First-principles data

fluorinated m-HfO2(-111) at a coverage of 18.3 F atoms nm⁻², surface Hf atom (bonded to 3 O and 4 F, and to As of the adsorbate; 2.1 Å below the adsorbate-free surface's top heavy atom) beside intact adsorbed AsH3, areal coverage of 0.76 per square nanometer | r2SCAN ΔSCF on r2SCAN+rVV10 geometries (remark: its lab check passed, but had no case like this; the surface is metastable, as it has a lower form; its calibration, in a metal, may not carry over; a bond of the surface opens; less sure for a transition metal in a compound) | binding energy Eb of the hafnium 4f7/2 level with respect to the vacuum level of the surface without adsorbates (calibrated to one measured line): 24.69 eV